DFT results

According to r²SCAN on HSE06 geometries, the point defect Nb_Hf in monoclinic HfO2 (charge 0, spin 1/2, about C1 symmetry, nucleus: Hf with 7 O at 2.04 to 2.24 Å, 3.41 Å from the atom with the most spin) (remark: hardly checked against measurements for such a metal; the isotropic part lacks core polarization) has an isotropic ¹⁷⁷Hf hyperfine coupling a of 21.1 MHz and an axial ¹⁷⁷Hf hyperfine coupling b (A∥ = a + 2b) of 0.37 MHz.